Calculated properties

r2SCAN+rVV10 predicts that the reaction Al(iBu)3 → Al(iBu)2* + iBu* (Al(iBu)3 = triisobutylaluminium) at a full inhibitor layer of butanethiol (bound by BuSH → C4H9S* + ½ H2; 6.1 per nm²), less one molecule per cell, on bare W(110) (1.48 nm² cell) (remark: not checked against measurements; from a constrained structure, not a true saddle; the inhibitors move aside, over an unknown barrier; the reference layer relaxed to a lower form) has a transition-state energy (relative to the separated reactants) of 5.49 eV, an activation barrier (from the adsorbed state) of 6.22 eV and a shift of the transition-state energy by the inhibitor (inhibited less uninhibited surface, each at its best site) of 8.52 eV.
optB88-vdW//r2SCAN+rVV10 predicts that the reaction [C4H4N]* + Mo(CO)6 → [C4H4N]Mo(CO)5* + CO at a full inhibitor layer of pyrrole (bound by pyrrole → C4H4N* + ½ H2; 3.9 per nm²) on clean (100)-oriented TiN surface (1.78 nm² of surface per supercell) (remark: not checked against measurements; an unconfirmed saddle) has a transition-state energy (relative to the separated reactants) of 0.51 eV and an activation barrier (from the adsorbed state) of 1.21 eV.
rev-vdW-DF2//r2SCAN+rVV10 gives the reaction HfCl4 → HfCl3* + Cl* at a full inhibitor layer of dichlorodimethylsilane (bound by SiMe2Cl2 + H* → SiC2H6Cl* + HCl; 3.3 per nm²) on a-HfO2 slab with 6.7 surface OH per nm² (1.19 nm² of surface per supercell) (remark: not checked against measurements; an unconfirmed saddle; one patch of a glass that a learned potential made) a transition-state energy (relative to the separated reactants) of 1.58 eV, an activation barrier (from the adsorbed state) of 2.15 eV and a shift of the transition-state energy by the inhibitor (inhibited less uninhibited surface, each at its best site) of 3.34 eV.